First-principles data

trigonal BeCd$_{2}$Te$_{3}$ [P3m1], +1.2% biaxial strain in the (0001) plane; SevenNet-0+D3(BJ) (machine-learned potential); volume per atom 30 Å^3/atom
C15 TiCr$_{2}$, +0.5% uniaxial strain along [111]; PET-OMat-S (machine-learned potential); lowest optical-branch frequency at the BZ center (negative for an imaginary mode) 229.8 cm-1